r²SCAN predicts that Tl$_{3}$AlCr$_{2}$Se$_{6}$ in #12 has a magnetic polarization J of 0.25 T and a spin polarisation P(E$_{F}$) of 73 %. r²SCAN gives Fr2AmO2F4 in C2/m a magnetic polarization J of 0.18 T. r2SCAN+rVV10 predicts that Pu$_{3}$Br$_{7}$Cl in #156 has a magnetic polarization J of 0.48 T and a spin polarisation P(E$_{F}$) of 100 %. r2SCAN+U predicts that Ba$_{3}$FeF$_{9}$ in #62 has a magnetic polarization J of 0.27 T. r²SCAN predicts that Li$_{3}$Pu$_{2}$ZrS$_{6}$ in #12 has a magnetic polarization J of 0.52 T and a spin polarisation P(E$_{F}$) of 100 %. r²SCAN gives Sc$_{6}$Mg$_{2}$CS in #225 a magnetic polarization J of 0.031 T and a spin polarisation P(E$_{F}$) of -25 %. r²SCAN predicts that Yb$_{2}$O$_{2}$Te in #164 has a magnetic polarization J of 0.18 T and a spin polarisation P(E$_{F}$) of -91 %. r²SCAN gives FeCo7 in Pmmm a magnetic polarization J of 2.08 T and a spin polarisation P(E$_{F}$) of -55 %. r²SCAN predicts that EuRuB$_{4}$ in #55 has a magnetic polarization J of 1.16 T and a spin polarisation P(E$_{F}$) of 62 %. r2SCAN+U gives Na2CeCl5 in No. 63 a magnetic polarization J of 0.046 T. r2SCAN+rVV10 predicts that C$_{12}$H$_{30}$Cl$_{2}$N$_{2}$NiO$_{6}$ in #2 has a magnetic polarization J of 0.055 T. r2SCAN+rVV10 predicts that Ag$_{2}$PbIrCl$_{8}$ in #10 has a magnetic polarization J of 0.035 T and a spin polarisation P(E$_{F}$) of -40 %. r2SCAN+U gives Fe$_{2}$OF$_{3}$ in #5 a magnetic polarization J of 0.17 T. r²SCAN predicts that NaBaEuSi$_{3}$O$_{9}$ in #19 has a magnetic polarization J of 0.34 T. r²SCAN predicts that AcRhPuO$_{6}$ in #149 has a magnetic polarization J of 0.17 T. r²SCAN gives MoFe$_{4}$Rh in #216 a magnetic polarization J of 1.40 T and a spin polarisation P(E$_{F}$) of -47 %.